- PtMg₂Si (space group P6₃/mmc): DFT (r2SCAN) shear modulus 67.9 GPa, Young's modulus 169 GPa, Poisson ratio 0.24, density 6.69 g/cm³, hydrostatic bulk modulus 104 GPa, universal anisotropy index 0.25
- Bi₂Se₃ (space group C2/m): r2SCAN+rVV10 shifted to the HSE06 gap calculated onset above band gap 0.13 eV, onset of direct absorption at 10 per μm 1.81 eV, direct absorption at 589 nm 17 per μm, efficiency of an ideal solar cell 0.5 μm thick by direct absorption 29.6 %
- InMnKF₆ (space group P3̄1c): r2SCAN+U site moments (Mn) 4.28 μB
- Pu₂BiK₃O₉ (space group Cm): DFT (r2SCAN) calculated band gap 0.86 eV